## amorphous In-Ga-Zn oxide (In:Ga:Zn = 1:4:1), Ga atom (bonded to 4 O; 3.42 Å from the defect) at an O vacancy (charge 0; the missing O was bonded to 3 Ga; nearest metals Ga at 1.4 Å, Ga at 1.6 Å, Ga at 2.1 Å, Ga at 2.8 Å and Ga at 3.4 Å)
r2SCAN results
remark: not checked against measurements; a learned potential made the glass; with the core hole its sign may differ
initial-state ΔBE(Ga 1s) vs. the Ga mean in the defect-free film: 0.07 eV
initial-state contribution to the Ga 1s binding energy shift, referenced to the same atom with no defect present: -0.30 eV

## SiMe3Cl adsorbed on bare monoclinic HfO2(-111), coverage 0.76 per nm², intact
rev-vdW-DF2//r²SCAN+rVV10 results
remark: not checked against measurements; at best metastable, as a reacted form is lower in r2SCAN+rVV10
E_ad (negative values indicate attraction to the surface): -0.68 eV

## hydroxylated wurtzite ZnO(0001), with 5.6 bridging OH per nm², reaction aniline → NHPh* + H* (by N-H scission), 1.08 nm² cell, gas at 10 Pa
transition-state theory on ωB97M-V//r²SCAN+rVV10 results
remark: r2SCAN+rVV10 missed its lab check on sticking probabilities; includes a rearrangement of the surface; the polar slab has an unscreened field; the product can fall back, so it assumes a further step that takes 1 s
log10 of the site-normalized net reaction rate in s⁻¹ at 150 °C, with competing channels neglected: -4.8
log10 of the site-normalized net reaction rate in s⁻¹ at 250 °C, with competing channels neglected: -3.9
log10 of the site-normalized net reaction rate in s⁻¹ at 350 °C, with competing channels neglected: -4.7
log10 of the site-normalized net reaction rate in s⁻¹ at 450 °C, with competing channels neglected: -6.0

## one Al atom incorporated in the a-SiC:H network with 42% H, Fermi energy at midgap
r²SCAN+rVV10 on r²SCAN geometries results
remark: not checked against measurements; the glass is a bond-switching model; no lower charge was tried
equilibrium charge state: 0.00 e